Calculated properties

* CaMnRuO<sub>6</sub> (P312, No. 149), 99Ru Mössbauer spectrum: r2SCAN isomer shift against Ru metal (Ru) 0.28 mm/s, quadrupole coupling (Ru) -0.05 mm/s, field gradient Vzz (Ru) -0.60 ×10²¹ V/m², field gradient's asymmetry (Ru) 0.00
* NaLiRuF<sub>6</sub> (C2/c, No. 15), 99Ru Mössbauer spectrum: r2SCAN isomer shift against Ru metal (Ru) -0.32 mm/s, quadrupole coupling (Ru) 1.76 mm/s, field gradient Vzz (Ru) 22.8 ×10²¹ V/m², field gradient's asymmetry (Ru) 0.36
* Ru<sub>2</sub>VGa (P4/mmm, No. 123), 99Ru Mössbauer spectrum: r2SCAN isomer shift against Ru metal (Ru) -0.23 mm/s, quadrupole coupling (Ru) -0.29 mm/s, field gradient Vzz (Ru) -3.70 ×10²¹ V/m², field gradient's asymmetry (Ru) 0.00
* Zr3MnRu2 (P4/mmm), 99Ru Mössbauer spectrum: r2SCAN isomer shift against Ru metal (Ru) -0.03 mm/s, quadrupole coupling (Ru) 0.04 mm/s, field gradient Vzz (Ru) 0.56 ×10²¹ V/m², field gradient's asymmetry (Ru) 0.00
* La<sub>3</sub>RuSn<sub>2</sub> (Pnma, No. 62), 99Ru Mössbauer spectrum: r2SCAN isomer shift against Ru metal (Ru) -0.19 mm/s, quadrupole coupling (Ru) 0.93 mm/s, field gradient Vzz (Ru) 12.0 ×10²¹ V/m², field gradient's asymmetry (Ru) 0.86
* Sc<sub>2</sub>RuGeSi (C2/m, No. 12), 99Ru Mössbauer spectrum: r2SCAN isomer shift against Ru metal (Ru) -0.23 mm/s, quadrupole coupling (Ru) 0.29 mm/s, field gradient Vzz (Ru) 3.75 ×10²¹ V/m², field gradient's asymmetry (Ru) 0.42
* NbCoRu2 (P4/mmm), 99Ru Mössbauer spectrum: r2SCAN isomer shift against Ru metal (Ru) 0.05 mm/s
* CoRuGaSi (F-43m), 99Ru Mössbauer spectrum: r2SCAN isomer shift against Ru metal (Ru) -0.40 mm/s, quadrupole coupling (Ru) 0.02 mm/s, field gradient Vzz (Ru) 0.197 ×10²¹ V/m², field gradient's asymmetry (Ru) 0.00
* MgRu2Al10 (Cmcm), 99Ru Mössbauer spectrum: r2SCAN isomer shift against Ru metal (Ru) -0.31 mm/s, quadrupole coupling (Ru) 0.16 mm/s, field gradient Vzz (Ru) 2.09 ×10²¹ V/m², field gradient's asymmetry (Ru) 0.65
* ScRuRhSi2 (I-4m2), 99Ru Mössbauer spectrum: r2SCAN isomer shift against Ru metal (Ru) -0.28 mm/s, quadrupole coupling (Ru) 0.20 mm/s, field gradient Vzz (Ru) 2.60 ×10²¹ V/m², field gradient's asymmetry (Ru) 0.00
* TaRuIrGa (I-4m2), 99Ru Mössbauer spectrum: r2SCAN isomer shift against Ru metal (Ru) -0.37 mm/s, quadrupole coupling (Ru) 0.26 mm/s, field gradient Vzz (Ru) 3.30 ×10²¹ V/m², field gradient's asymmetry (Ru) 0.00
* MnRuRhSn (F-43m, No. 216), 99Ru Mössbauer spectrum: r2SCAN isomer shift against Ru metal (Ru) -0.63 mm/s, quadrupole coupling (Ru) 0.06 mm/s, field gradient Vzz (Ru) 0.78 ×10²¹ V/m², field gradient's asymmetry (Ru) 0.00
* SrCaRu<sub>2</sub>Si<sub>2</sub> (P4mm, No. 99), 99Ru Mössbauer spectrum: r2SCAN isomer shift against Ru metal (Ru) -0.33 mm/s, quadrupole coupling (Ru) 0.74 mm/s, field gradient Vzz (Ru) 9.58 ×10²¹ V/m², field gradient's asymmetry (Ru) 0.02
* TiNiRuIr (Pmmm, No. 47), 99Ru Mössbauer spectrum: r2SCAN isomer shift against Ru metal (Ru) -0.02 mm/s, quadrupole coupling (Ru) 0.25 mm/s, field gradient Vzz (Ru) 3.17 ×10²¹ V/m², field gradient's asymmetry (Ru) 0.68
* La<sub>2</sub>FeRu<sub>2</sub> (Immm, No. 71), 99Ru Mössbauer spectrum: r2SCAN isomer shift against Ru metal (Ru) 0.11 mm/s, quadrupole coupling (Ru) -0.93 mm/s, field gradient Vzz (Ru) -12.0 ×10²¹ V/m², field gradient's asymmetry (Ru) 0.46
* Na<sub>3</sub>Cd<sub>3</sub>RuO<sub>8</sub> (R-3m, No. 166), 99Ru Mössbauer spectrum: r2SCAN isomer shift against Ru metal (Ru) 0.44 mm/s, quadrupole coupling (Ru) 0.52 mm/s, field gradient Vzz (Ru) 6.73 ×10²¹ V/m², field gradient's asymmetry (Ru) 0.00
* Ti<sub>2</sub>Nb<sub>3</sub>Ru (P6<sub>3</sub>/mmc, No. 194), 99Ru Mössbauer spectrum: r2SCAN isomer shift against Ru metal (Ru) 0.26 mm/s, quadrupole coupling (Ru) 0.64 mm/s, field gradient Vzz (Ru) 8.22 ×10²¹ V/m², field gradient's asymmetry (Ru) 0.00
* HfRuSn (Pnma, No. 62), 99Ru Mössbauer spectrum: r2SCAN isomer shift against Ru metal (Ru) -0.42 mm/s, quadrupole coupling (Ru) -0.58 mm/s, field gradient Vzz (Ru) -7.53 ×10²¹ V/m², field gradient's asymmetry (Ru) 0.75
* La<sub>2</sub>Co<sub>3</sub>RuAs<sub>4</sub> (P-4m2, No. 115), 99Ru Mössbauer spectrum: r2SCAN isomer shift against Ru metal (Ru) -0.52 mm/s, quadrupole coupling (Ru) -0.21 mm/s, field gradient Vzz (Ru) -2.65 ×10²¹ V/m², field gradient's asymmetry (Ru) 0.03
* Tm<sub>5</sub>Ru<sub>2</sub> (C2/c, No. 15), 99Ru Mössbauer spectrum: r2SCAN isomer shift against Ru metal (Ru) 0.30 mm/s, quadrupole coupling (Ru) 0.37 mm/s, field gradient Vzz (Ru) 4.81 ×10²¹ V/m², field gradient's asymmetry (Ru) 0.54
* ScTiRu<sub>2</sub> (Fm-3m, No. 225), 99Ru Mössbauer spectrum: r2SCAN isomer shift against Ru metal (Ru) -0.05 mm/s, quadrupole coupling (Ru) 0.00 mm/s
* U2RuC2 (I4/mmm), 99Ru Mössbauer spectrum: r2SCAN isomer shift against Ru metal (Ru) -0.05 mm/s, quadrupole coupling (Ru) -1.26 mm/s, field gradient Vzz (Ru) -16.3 ×10²¹ V/m², field gradient's asymmetry (Ru) 0.00
* MoNiRu (P2<sub>1</sub>/m, No. 11), 99Ru Mössbauer spectrum: r2SCAN isomer shift against Ru metal (Ru) 0.07 mm/s, quadrupole coupling (Ru) -0.20 mm/s, field gradient Vzz (Ru) -2.60 ×10²¹ V/m², field gradient's asymmetry (Ru) 0.57
* VRu4Si3 (P4/mmm), 99Ru Mössbauer spectrum: r2SCAN isomer shift against Ru metal (Ru) -0.38 mm/s, quadrupole coupling (Ru) 0.02 mm/s, field gradient Vzz (Ru) 0.29 ×10²¹ V/m², field gradient's asymmetry (Ru) 0.62